Calculated properties

Pd4Ni, (001) film, about 9 Å thick ({100} on the underlying cubic axes), with Li for the outermost Pd by DFT-PBEsol => work function 2.99 eV
SnIrSe4 in C2/m, monoclinic, nanosheet, 4 monolayers by rVV10 => work function 5.80 eV
Ca2MnBiO6 in C2/m, (010) surface, 8.3 Å film by DFT (LDA) (remark: not the ground state) => work function 4.95 eV
FeV3Nb2(10-10) surface in P63/mmc, hexagonal, film 4.3 angstroms in thickness by DFT-PBEsol => work function 4.20 eV
Zn5Au(10-10) surface in P-62m, hexagonal, film 16.5 angstroms in thickness by DFT (r2SCAN) => work function 3.83 eV
Al5Ru6Nb(001) surface in Immm, orthorhombic, film 6.4 angstroms in thickness by DFT-PBEsol => work function 4.74 eV
AlGaZn2Ca, (100) thin film, ~10 Å thick ({100} of the parent tetragonal lattice), outermost Al replaced by Sn by HSEsol => work function 4.08 eV
RhMnHf2(110) surface in Fm-3m, cubic, film 4.5 angstroms in thickness by DFT (r2SCAN) (remark: doubtful) => work function 4.12 eV
LaGe(100) surface in Cmcm, orthorhombic, film 6.8 angstroms in thickness by HISS => work function 3.51 eV
GaZnTi(11-20) surface in P-6m2, hexagonal, film 8.4 angstroms in thickness by DFT (r2SCAN) => work function 4.63 eV
ZnPdRhMg(110) surface in F-43m, cubic, film 4.3 angstroms in thickness by MVS => work function 4.24 eV
Mo2WNb2S10, Fe_Mo (site 2 of 2) in a sheet, on 1 of 4 sublattice sites by DFT (r2SCAN) => work function 5.97 eV